compound, case, method, remark, result
amorphous In-Ga-Zn-O (In:Ga:Zn = 2:1:3), "O atom (bonded to 2 Ga and 1 Zn at 1.85 to 1.91 Å), defect-free, quenched sample 1", HSE06 on r2SCAN geometries, such values missed their lab check; a learned potential made the glass, NQCC C_Q for ¹⁷O 5.07 MHz
reaction Al(CH3CH(CH2)CH3)2(CH2CHCH2)* → Al(CH3CH(CH2)CH3)(CH2CHCH2)* + CH3CH(CH2)CH3* on Al/Rh-terminated RhAl(110), -, harmonic transition-state theory on optB88-vdW//rev-vdW-DF2, the same calculation in rev-vdW-DF2 missed its lab check on barriers; a bond is so stretched that an adsorbate may be little more than its pieces; no saddle was found on the path, "log10(k1/s⁻¹), forward step, T = 200 °C 11.2; log10(k1/s⁻¹), forward step, T = 300 °C 11.6; log10(k1/s⁻¹), forward step, T = 400 °C 12.0"
α-cristobalite SiO2(101) with 4.9 single silanols per nm², "band of the bend of OH bonded to Si (the higher in wavenumber of 2 such; one mode per cell) at the reacting site after the step O-SiH3* + H2O → O-SiH2(OH)* + H2 (earlier: SiH3(NiPr2) binds at O-H and loses NiPr2 as HNiPr2), 1.6 nm² cell", GGA-PBEsol, not checked against measurements; the product may have lower forms, IIR per cell (E ⊥ surface) 4.6 km/mol
"hydroxylated monoclinic ZrO2(-111), with 4.5 bridging OH per nm²", "reaction Ru(tmm)(CO)3 → Ru(tmm)(CO)2* + CO (Ru(tmm)(CO)3 = tricarbonyl(trimethylenemethane)ruthenium) at a full inhibitor layer of butylphosphonic acid (bound by BuPO3H2 + OH* → PC4H10O3* + H2O; 4.5 per nm²), 1.33 nm² cell, gas at 10 Pa", transition-state theory on r2SCAN+rVV10, "not checked against measurements; a surface atom is drawn up, over an unknown barrier; from a constrained structure, not a true saddle; the final products' energy is unknown; the reference layer relaxed to a lower form; with estimated vibrations", "log₁₀ of the net reaction rate per surface site (s⁻¹) at 150 °C, side reactions ignored -94.9; log₁₀ of the net reaction rate per surface site (s⁻¹) at 250 °C, side reactions ignored -76.9; log₁₀ of the net reaction rate per surface site (s⁻¹) at 350 °C, side reactions ignored -64.7"